Computed values

crystal, case, functional, remark, result
Si(110) covered by 1 ML F (one per top Si atom), "etch step (*Si)SiF3 + Cl(g) → *Si• + SiClF3(g) (Cl• breaking the last Si-Si back bond; once the site has reacted with 2 F2), 1.25 nm² surface cell", HSE06-D3(BJ)//r2SCAN+rVV10, this method missed its lab check on barriers; a barrierless path may exist; semilocal DFT tends to lower or remove radicals' barriers, "Ea from the adsorbed state 0.48 eV; reverse reaction barrier with the products still adsorbed 4.06 eV; overall energy barrier, desorption included (largest energy rise from any state to any later state) 0.48 eV"
α-cristobalite SiO2(101) with 4.9 F atoms per nm², "ligand transfer F* + CF3COOH → CF3COO* + HF, which hands CF3COO to a top Si atom (originally bonded to 3 O and 1 F), 1.63 nm² surface cell", ωB97M-V//r2SCAN+rVV10, r2SCAN+rVV10 missed its lab check on barriers, "Ea from the adsorbed state 1.28 eV; ETS relative to the separated reactants 0.77 eV; reverse reaction barrier with the products still adsorbed 0.12 eV; overall energy barrier, desorption included (largest energy rise from any state to any later state) 1.28 eV"